When Ga2MgGeN4 (I-4, no. 82) (biaxial ε_∥ = +0.75%, (001) plane) is calculated with GGA-PBEsol, the theoretical band gap E_g is 1.90 eV.